Simulation summary

We ran DFT-r2SCAN on Fe5Al in C2/m and found that its elastic stiffness C44 is 115 GPa, its elastic stiffness C55 is 112 GPa, its elastic stiffness C66 is 50.1 GPa, its elastic stiffness C15 is 24.7 GPa, its elastic stiffness C25 is 27.1 GPa and its elastic stiffness C35 is -44.9 GPa.

When HfAgAuIn in F-43m is calculated with DFT-r2SCAN, the electronic DOS at the Fermi energy is 0.31 per eV per atom.

When Ba2RhPtGa6 in R-3m is calculated with DFT-r2SCAN, the ⟨q_Bader⟩(Ba) is 1.23 e, the ⟨q_Bader⟩(Rh) is -1.04 e, the ⟨q_Bader⟩(Pt) is -1.38 e and the ⟨q_Bader⟩(Ga) is -0.01 e.

When Mn15CrO32 in C2/m is calculated with r²SCAN+U, the average Bader volume per Mn atom is 6.8 Å³, the average Bader volume per Cr atom is 6.9 Å³ and the average Bader volume per O atom is 13.1 Å³.

We ran DFT-HSE06 on Sr2Ca2Sb2S in I4/mmm and found that its calculated minimum direct energy gap is 1.68 eV, its calculated SOC-corrected band gap is 1.23 eV and its calculated smallest direct gap including spin–orbit coupling (SOC) is 1.49 eV.

We ran DFT-r2SCAN on ScNi2B4 in Immm and found that its average Bader volume per Sc atom is 8.4 Å³, its average Bader volume per Ni atom is 10.2 Å³ and its average Bader volume per B atom is 8.2 Å³.

When SrCaMgBi2 in Cmc21 is calculated with r²SCAN shifted to the HSE06 gap+SOC, the long-wavelength index of refraction is 3.48, the optical permittivity ε_opt is 12.1, the real part of the complex refractive index at 589 nm is 4.18, the Δn (long-wavelength limit) is 0.038, the birefringence Δn at 589 nm is 0.289 and the direct absorption edge (α = 1 μm⁻¹) is 0.70 eV.

When AcS2 in P21/c is calculated with r²SCAN+rVV10, the Ac 6d orbital occupancy per atom is 1.8, the Ac 5f orbital occupancy per atom is 0.5, the centroid of the occupied Ac 5f PDOS (E_VBM = 0) is -3.03 eV, the S 3p orbital occupancy per atom is 4.5 and the centroid of the occupied S 3p PDOS (E_VBM = 0) is -2.47 eV.